When the oxygen–gold complex (O<sub>i</sub>–Au<sub>Si</sub>) in c-elemental silicon (charge 0, spin 1/2, about Cs symmetry, nucleus: Si with 3 Si at 2.33 to 2.36 Å and 1 Au at 2.42 Å, with the most spin, mean of 2 alike) is calculated with HSE06 (remark: the isotropic part lacks core polarization), the isotropic ²⁹Si hyperfine parameter A<sub>iso</sub> is -87.9 MHz and the ²⁹Si anisotropic hyperfine parameter b (with A∥ = a + 2b) is -23.1 MHz.